Computed values

YCuC (space group P42/mmc) by PBEsol → density of states within about 0.2 eV of the Fermi level 0.311 states/eV per atom, shear modulus (Hill average) 56.09 GPa, Young's modulus (Hill average) 146.7 GPa, elastic constant C11 285.5 GPa, elastic constant C12 77.36 GPa, elastic constant C13 61.55 GPa
CuMoTi6 (space group Pmmm, no. 47) by HSE06 → density of states within about 0.2 eV of the Fermi level 0.912 states/eV per atom
VBiBa2N4 (space group P4mm, no. 99) by WC → density of states within about 0.2 eV of the Fermi level 0.160 states/eV per atom
NiCu2Ba2O2Se2 (space group I4/mmm, no. 139) by PBEsol → density of states within about 0.2 eV of the Fermi level 0.533 states/eV per atom